crystal	space group	method	result
Sc₂InGaSe₆	P6̄m2	MACE-MPA-0 (machine-learned potential)	wavenumber of the lowest-lying optical phonon at the Brillouin zone centre (negative if imaginary) -103.7 cm⁻¹
LuTaO₄	Pc	DFT (LDA)	wavenumber of the lowest-lying optical phonon at the Brillouin zone centre (negative if imaginary) 91.48 cm⁻¹
CdCuS2	P3m1	PET-OMat-S (machine-learned potential)	wavenumber of the lowest-lying optical phonon at the Brillouin zone centre (negative if imaginary) 51.76 cm⁻¹
K₅Cl₄I	R3̄m	DFT-PBEsol	wavenumber of the lowest-lying optical phonon at the Brillouin zone centre (negative if imaginary) 38.62 cm⁻¹; direction-averaged optical dielectric constant 2.537; n_avg (long-wavelength limit, mean over directions) 1.593; birefringence (n_e − n_o) -0.015